With r2SCAN+rVV10, we obtain for BeBr₂ (No. 72) (300 K) a 50% thermal conductivity accumulation frequency of 81 cm^-1 and a 90% thermal conductivity accumulation frequency of 188 cm^-1. Calculations on mobile electrons in BaZrV₂O₈ (No. 164) with r2SCAN+SOC yield a Seebeck coefficient at 900 K and a carrier concentration of 1e+18 cm⁻³ of -745 uV/K, a Seebeck coefficient at 900 K and a carrier concentration of 1e+19 cm⁻³ of -547 uV/K, a Seebeck coefficient at 900 K and a carrier concentration of 1e+20 cm⁻³ of -350 uV/K and a Seebeck coefficient at 900 K and a carrier concentration of 1e+21 cm⁻³ of -164 uV/K. Calculations on CdBe₂Se₃ (No. 43) with r2SCAN yield a F_vib including zero-point energy at 50 K of 45 meV atom⁻¹, a F_vib including zero-point energy at 100 K of 41 meV atom⁻¹, a F_vib including zero-point energy at 200 K of 25 meV atom⁻¹, a F_vib including zero-point energy at 298 K of 0.0 meV atom⁻¹, a F_vib including zero-point energy at 600 K of -118 meV atom⁻¹ and a F_vib including zero-point energy at 1000 K of -331 meV atom⁻¹. Calculations on SnSb₂Te₄ (No. 166) with r2SCAN and r2SCAN+rVV10 yield a max. polar LO freq. of 162 cm^-1. With r2SCAN+SOC, we obtain for mobile electrons in TlScS₂ (No. 194) (remark: The undoped crystal's own electrons and holes change the coefficient by 10 μV/K or more up to 10¹⁸ per cm³ at 900 K, and the second set's often at heavier doping and lower temperature too. Those values hang on the gap, and on giving electrons and holes the same relaxation time. r2SCAN usually makes a gap too narrow. HSE06 gives these bands a gap of 1.27 eV) a Seebeck coefficient at 900 K and a carrier concentration of 1e+18 cm⁻³ of -405 uV/K, a Seebeck coefficient at 900 K and a carrier concentration of 1e+19 cm⁻³ of -575 uV/K, a Seebeck coefficient at 900 K and a carrier concentration of 1e+20 cm⁻³ of -384 uV/K and a Seebeck coefficient at 900 K and a carrier concentration of 1e+21 cm⁻³ of -190 uV/K. With r2SCAN, we obtain for Mg15ZnO16 (P4/mmm) (at 600 K) a median heat-carrier MFP of 29 nm, a median phonon group velocity (heat-carrying modes) of 5.5 km/s and a median lifetime of the phonons responsible for heat conduction of 4.4 ps. With r2SCAN, we obtain for PbFCl-type NdSF a max. polar LO freq. of 409 cm^-1. With r2SCAN, we obtain for Gd₂SCl₄ (No. 15) a √⟨u_a²⟩ of Gd at 298 K of 0.109 Å, a root-mean-square displacement of gadolinium atoms along b at 298 K of 0.097 Å, a root-mean-square displacement of gadolinium along the c axis at 298 K of 0.087 Å, a √⟨u_a²⟩ of S at 298 K of 0.099 Å, a root-mean-square displacement of sulfur atoms along b at 298 K of 0.099 Å and a root-mean-square displacement of sulfur along the c axis at 298 K of 0.087 Å. With HSE06+SOC, we obtain for electrons in NaBH4 (P42/nmc) a Seebeck coefficient at room temperature and a carrier concentration of 1e+18 cm⁻³ of -486 uV/K, a Seebeck coefficient at room temperature and a carrier concentration of 1e+19 cm⁻³ of -292 uV/K, a Seebeck coefficient at room temperature and a carrier concentration of 1e+20 cm⁻³ of -134 uV/K and a Seebeck coefficient at room temperature and a carrier concentration of 1e+21 cm⁻³ of -56 uV/K. With r2SCAN, we obtain for Ca₂Mg₂As₂O (No. 139) (300 K) a phonon frequency at 50% of cumulative κ_lat (grain size 100 nm) of 106 cm^-1 and a phonon frequency at 90% of cumulative κ_lat (grain size 100 nm) of 202 cm^-1. With r2SCAN, we obtain for LuY₃O₆ (No. 5) a Froehlich coupling parameter of the electron polaron of 1.87, a conduction-band polaron binding energy of 139 meV, an electron-polaron mass m_pol of 0.76 m0 and an average energy of the polar longitudinal-optic modes of 72 meV. Calculations on braunite (Mn₇SiO₁₂) (600 K) with r2SCAN+U yield a median heat-carrier MFP of 18 nm, a median phonon group velocity (heat-carrying modes) of 3.8 km/s and a median lifetime of the phonons responsible for heat conduction of 5.0 ps.